Calculations on orthorhombic indium monoantimonide (InSb) (Pmna) (+3% axial strain in the [001] direction) with r2SCAN meta-GGA yield a maximum first-shell bond length around antimony of 3.254 Å and a mean strain normal to the load axis of -0.825 %.
With r2SCAN meta-GGA, we obtain for orthorhombic thallium silver antimonide Tl2AgSb (Amm2) a maximum first-shell bond length around antimony of 3.303 Å.
Calculations on monoclinic In3PAsSb (Pm) (-1.2% axial strain in the [100] direction) with r2SCAN meta-GGA yield a maximum first-shell bond length around antimony of 2.811 Å and a mean strain normal to the load axis of 0.323 %.
With HSE06+D3, we obtain for monoclinic Sb2STe2 (P2/m) (-2% axial strain in the [010] direction) a maximum first-shell bond length around antimony of 3.196 Å and a mean strain normal to the load axis of 0.576 %.